formula & system & theory & remark & result \\
\hline
indium monophosphide (InP) & (Sn_In–H_i) defect complex, charge 0, atom: Sn with 4 P at 2.61 to 3.11 Å, part of the defect & PBEsol ΔSCF on r2SCAN geometries & such values missed their lab check, which had only other elements; one k-point can split like atoms by about 0.3 eV & Sn 3d core-level shift with respect to Sn_In in the +1 charge state -1.13 eV \\
gallium monoarsenide (GaAs) & (Si_As–Sn_Ga) defect complex, charge 0, atom: Sn with 1 Si at 2.53 Å and 3 As at 2.61 Å, part of the defect & HSE06 ΔSCF on r2SCAN geometries & such values missed their lab check, which had only other elements; one k-point can split like atoms by about 0.3 eV & Sn 3d core-level shift with respect to Sn_Ga in the +1 charge state -0.58 eV \\